Computed values

rhombohedral ordered Sn0.5Ge0.5 in R-3m, #166, tantalum-for-tin substitution (TaSn), site fraction 1/14 by PBEsol → ΔE_sub 3.19 eV
orthorhombic ZnSb in Pbca, (010) surface, 11.7 Å film by LDA → IP 4.53 eV